SnV<sub>6</sub>Ge (space group Pm-3, #200), neutral Ge monovacancy, cell size N<sub>atoms</sub> = 32; BEEF-vdW; DOS within ~0.4 eV of E<sub>F</sub>: 1.373 states/eV per atom
PdNF (space group P-1, #2), O incorporated on the F sublattice, 1-in-12 replacement; DFT (PBEsol); DOS within ~0.4 eV of E<sub>F</sub>: 0.308 states/eV per atom
Sn<sub>2</sub>IrRhBa (space group P4/nmm, #129), neutral Sn antisite on the Rh site, cell size N<sub>atoms</sub> = 30; r2SCAN+SOC; DOS within ~0.4 eV of E<sub>F</sub>: 0.606 states/eV per atom
CuEuSb (space group P6<sub>3</sub>/mmc, #194), neutral Cu antisite on the Sb site, cell size N<sub>atoms</sub> = 24; r2SCAN meta-GGA (remark: doubtful: the average over energy may be far from the value at the Fermi level itself, and can even change the other way); DOS within ~0.4 eV of E<sub>F</sub>: 1.938 states/eV per atom; spin polarisation near the Fermi level: 93.18 %
CaRh2 (space group Fd-3m), Ta substituting for Ca, 1 in 8; DFT (PBEsol); DOS within ~0.4 eV of E<sub>F</sub>: 0.852 states/eV per atom
Ru3Ir8 (space group C2/m); DFT (PBEsol); DOS within ~0.4 eV of E<sub>F</sub>: 0.907 states/eV per atom
Co<sub>4</sub>LaB (space group P6/mmm, #191), Ba incorporated on the La sublattice (20-fold site), 1-in-6 replacement; r2SCAN meta-GGA; DOS within ~0.4 eV of E<sub>F</sub>: 0.791 states/eV per atom; spin polarisation near the Fermi level: -55.11 %; total spin magnetic moment of the cell: 25.39 Bohr magnetons; largest single-site spin moment (m<sub>max</sub>): 1.949 Bohr magnetons
Ca2MgNi2 (space group P4/mbm); HSE06 hybrid DFT; DOS within ~0.4 eV of E<sub>F</sub>: 0.469 states/eV per atom
Nb3VN4 (space group P3m1), neutral Nb vacancy (site 3 of 3), 32-atom cell; DFT (PBEsol); DOS within ~0.4 eV of E<sub>F</sub>: 0.548 states/eV per atom
Ga<sub>5</sub>Ba<sub>5</sub>Si (space group P-6m2, #187), neutral Ga monovacancy (4-fold site), cell size N<sub>atoms</sub> = 33; r2SCAN+SOC; DOS within ~0.4 eV of E<sub>F</sub>: 0.355 states/eV per atom
InTe (space group Fm-3m), Hf substituting for In, 1 in 16; MS-B86bl; DOS within ~0.4 eV of E<sub>F</sub>: 0.437 states/eV per atom
Mo<sub>2</sub>V<sub>5</sub>Nb (space group I4/mmm, #139); HSE06 hybrid DFT; DOS within ~0.4 eV of E<sub>F</sub>: 1.103 states/eV per atom
AgY<sub>4</sub> (space group I4/m, #87), neutral interstitial Y, cell size N<sub>atoms</sub> = 25; r2SCAN meta-GGA; DOS within ~0.4 eV of E<sub>F</sub>: 1.244 states/eV per atom
La<sub>4</sub>Ge<sub>2</sub>As (space group I-42d, #122), Si incorporated on the As sublattice, 1-in-4 replacement; HSE06 hybrid DFT; DOS within ~0.4 eV of E<sub>F</sub>: 0.591 states/eV per atom
AgSbSe3 (space group C2/m), neutral Se-on-Ag antisite, 30-atom cell; r2SCAN+D3(BJ); DOS within ~0.4 eV of E<sub>F</sub>: 0.405 states/eV per atom
Ni<sub>2</sub>TiZrGe<sub>4</sub> (space group P4mm, #99), As incorporated on the Ge sublattice (site 1 of 3), 1-in-16 replacement; r2SCAN+rVV10; DOS within ~0.4 eV of E<sub>F</sub>: 0.652 states/eV per atom
Al<sub>3</sub>WHf<sub>2</sub> (space group R-3m, #166); HSE06 hybrid DFT; DOS within ~0.4 eV of E<sub>F</sub>: 0.428 states/eV per atom
AgPdSrBa (space group F-43m, #216), neutral Ba monovacancy, cell size N<sub>atoms</sub> = 32; DFT-LDA; DOS within ~0.4 eV of E<sub>F</sub>: 0.462 states/eV per atom
ReMo<sub>3</sub>S<sub>4</sub>Se<sub>4</sub> (space group P3m1, #156), I incorporated on the Se sublattice (site 3 of 4), 1-in-12 replacement; r2SCAN+D3(BJ); DOS within ~0.4 eV of E<sub>F</sub>: 0.451 states/eV per atom
beta1-AlCu<sub>3</sub> (space group Fm-3m, #225), Zn incorporated on the Cu sublattice (next to 8 Cu), 16.7% Zn substitution; DFT-LDA; DOS within ~0.4 eV of E<sub>F</sub>: 0.214 states/eV per atom
IrBa<sub>2</sub>O<sub>4</sub> (space group I4/mmm, #139), Cd incorporated on the Ir sublattice, 1-in-5 replacement; DFT (PBEsol); DOS within ~0.4 eV of E<sub>F</sub>: 0.452 states/eV per atom
elpasolite VNaRb<sub>2</sub>F<sub>6</sub>, neutral interstitial Na, cell size N<sub>atoms</sub> = 30; HSE06 hybrid DFT; DOS within ~0.4 eV of E<sub>F</sub>: 0.134 states/eV per atom; spin polarisation near the Fermi level: 100 %; total spin magnetic moment of the cell: 7 Bohr magnetons; largest single-site spin moment (m<sub>max</sub>): 2.097 Bohr magnetons
Pt<sub>5</sub>Y<sub>2</sub>Si<sub>2</sub> (space group P4/mmm, #123); r2SCAN-L; DOS within ~0.4 eV of E<sub>F</sub>: 0.390 states/eV per atom
Al<sub>5</sub>Cu<sub>7</sub>Zr (space group C2, #5), neutral Al monovacancy (next to 6 Al, 7 Cu and 1 Zr), cell size N<sub>atoms</sub> = 26; r2SCAN meta-GGA; DOS within ~0.4 eV of E<sub>F</sub>: 0.355 states/eV per atom
ZnY<sub>2</sub>Si (space group C2/m, #12); vdW-DF3-opt1; DOS within ~0.4 eV of E<sub>F</sub>: 0.516 states/eV per atom
Ge6C (space group R3m); GFN1-xTB (tight binding); DOS within ~0.4 eV of E<sub>F</sub>: 0.151 states/eV per atom
NiPtMo<sub>6</sub> (space group P4/mmm, #123), neutral Mo antisite on the Pt site, cell size N<sub>atoms</sub> = 32; DFT-LDA; DOS within ~0.4 eV of E<sub>F</sub>: 0.941 states/eV per atom
Zn<sub>4</sub>AuSr<sub>2</sub>Ge<sub>3</sub> (space group C222, #21), La incorporated on the Sr sublattice, 1-in-6 replacement; r2SCAN+D3(BJ)+SOC; DOS within ~0.4 eV of E<sub>F</sub>: 0.289 states/eV per atom
NiSc<sub>2</sub>Mg (space group P4/mmm, #123), neutral Sc monovacancy, cell size N<sub>atoms</sub> = 32; r2SCAN+rVV10; DOS within ~0.4 eV of E<sub>F</sub>: 0.675 states/eV per atom
SrHfCu4Al2 (space group P-6m2); r2SCAN-L; DOS within ~0.4 eV of E<sub>F</sub>: 0.464 states/eV per atom
Nb<sub>2</sub>SSe<sub>3</sub> (space group P-6m2, #187), Sb incorporated on the Nb sublattice (site 1 of 3), 1-in-12 replacement; HSE06+D3(BJ); DOS within ~0.4 eV of E<sub>F</sub>: 0.552 states/eV per atom
K2NbSnO6 (space group Fm-3m); HISS; DOS within ~0.4 eV of E<sub>F</sub>: 0.397 states/eV per atom